InAsS4 (space group I-4, no. 82)
functional: HSE06
remark: without LO-TO splitting
ω_max(Γ): 424 1/cm

NiPd2CuSn2 (space group Immm, no. 71)
functional: PET-OMat-S (machine-learned potential)
remark: without LO-TO splitting
ω_max(Γ): 203 1/cm

SrGd2NiO5 (space group Immm, no. 71)
functional: rigid-ion Morse (force field)
remark: without LO-TO splitting
ω_max(Γ): 814 1/cm

ZrAgGa (space group P-62m)
functional: PET-MAD-S 1.6 (machine-learned potential)
remark: without LO-TO splitting
ω_max(Γ): 202 1/cm

TiIrCoAl (space group F-43m, no. 216)
functional: MACE-MPA-0 (machine-learned potential)
remark: without LO-TO splitting
ω_max(Γ): 302 1/cm

Nb2Co3NiSi6 (space group R3m, no. 160)
functional: MACE-MPA-0 (machine-learned potential)
remark: without LO-TO splitting
ω_max(Γ): 363 1/cm

As2TeO6 (space group Cmce, no. 64)
functional: MACE-MPA-0+D3(BJ) (machine-learned potential)
remark: without LO-TO splitting
ω_max(Γ): 710 1/cm

Ge4Sn4S2Te5Se (space group P2/m)
functional: PET-OMat-S (machine-learned potential)
remark: without LO-TO splitting
ω_max(Γ): 192 1/cm

Al6N2P3Sb (space group Pm)
functional: MACE-MPA-0 (machine-learned potential)
remark: without LO-TO splitting
ω_max(Γ): 581 1/cm

Ti2CrPt (space group Ama2)
functional: MACE-MPA-0 (machine-learned potential)
remark: not the ground state; without LO-TO splitting
ω_max(Γ): 306 1/cm

Ca2RuAsO6 (space group C2/m, no. 12)
functional: MACE-MPA-0 (machine-learned potential)
remark: without LO-TO splitting
ω_max(Γ): 508 1/cm

Ba6NiCu (space group P-31c, no. 163)
functional: HSE06
remark: without LO-TO splitting
ω_max(Γ): 101 1/cm